alpha-cristobalite SiO₂ (101) surface carrying 4.9 × 10¹⁴ single silanols/cm², band of the Si-O stretch of O bonded to Hf and Si (one mode per cell) at the reacting site after the step O-H* + Hf(MeCp)2Me(OMe) → O-Hf(MeCp)2(OMe)* + CH4, simulation cell of 1.6 nm²; rev-vdW-DF2 (remark: such values missed their lab check in r2SCAN+rVV10; the product may have lower forms); wave number (harmonic) 998 1/cm